First-principles data

We ran TM on MoN [No. 194] (-1.5% equibiaxial strain in (11-20)) and found that its density of states within about 0.2 eV of the Fermi level is 0.366 states/eV per atom.